Computed values

* B₂H₆ on hydroxylated bixbyite In₂O₃(111) with 3.4 bridging OH per nm², molecular adsorption, coverage 0.56 nm⁻²: r²SCAN+rVV10 (remark: at best metastable, as a reacted form is lower in r2SCAN+rVV10) min. nonbonded d(H···In), H in adsorbate, In in surface 2.46 angstrom, largest change in boron-hydrogen bond length on adsorption 0.014 angstrom